Simulation summary

| Compound | Symmetry | Method | Remark | Mixing enthalpy with respect to Cmmm Sr4FePtO8 and Cmmm Ca4FePtO8 [meV per atom] |
|---|---|---|---|---|
| CaFeO8PtSr3 | Amm2, No. 38 | GGA-PBEsol | doubtful: the cell and its end members may not have kept one structure | 8.019 |
| SrCa3FePtO8 | Amm2 | r²SCAN | doubtful: the cell and its end members may not have kept one structure | 8.945 |